First-principles data

an optimally tuned hybrid with spin-orbit coupling predicts that SrAg2GeS4 in I222 has a theoretical band gap of 1.78 eV. Measurements on SrAg2GeS4 (tetragonal) find a band gap of 1.73 eV.
r2SCAN predicts that MnSc24Se24S23 in P1 has a theoretical band gap of 0.56 eV.